crystal	symmetry	case	method	remark	electron work function [eV]
TiVC	I-42d	(110) surface, 7.3 Å film	r²SCAN	doubtful: the cells may be in different spin or electronic states, so their differences needn't come from the stated change	3.18
Ag₂PtBa₄	C2/m	(1 1 0) surface, film thickness 4.5 Å	r²SCAN+D3(BJ)-ATM	-	2.34
Al₃Co₂RhHf₃	-	(101̄0)-oriented slab, ~12 Å thick, indexed on the ordered crystal's axes, outermost Hf replaced by Nb	HISS	-	4.25
In₄CuPd₂	R3̄m	(101̄1) surface, film thickness 3.6 Å	HSE06	-	3.93
CuRhZrSi₂	I4̄m2	(1 0 0) surface, film thickness 5.6 Å	r²SCAN	-	4.46
AlAg₄La₅	P4/mmm	(1 0 1) surface, film thickness 11.0 Å	r²SCAN	-	3.05
Y₅SbBi₄	I4/m	(1 1 0) surface, film thickness 13.9 Å	PBEsol	-	4.04
ordered NbW₀.₅Mo₁.₅	Cmmm	(0 1 0) surface, film thickness 20.2 Å	r²SCAN	-	4.55
CrSeBr	-	Sb replacing Se (Sb_{Se}) in a sheet, on 1 of 12 sublattice sites	PBEsol	doubtful	5.45
Ni₄TiMg₃	P4/mmm	(1 1 0) surface, film thickness 10.5 Å	BEEF-vdW	-	4.16
Al₂B₃As₃Sb₂	Imm2	(0 1 0) surface, film thickness 3.7 Å	r²SCAN+D3(BJ)	doubtful: the cells may differ in a second way, such as a distortion that only some of them made, so their differences needn't come from the stated change	4.85
PdCoAs₆	C2/m	(1 1 0) surface, film thickness 8.9 Å	HSE06	-	4.86